First-principles data

Fe7Mn (Cmmm, #65) by GGA-PBEsol => heat of formation 0.02 eV per atom
Cd3Zn2Se4Te (Imm2, #44) by r²SCAN => heat of formation -0.73 eV per atom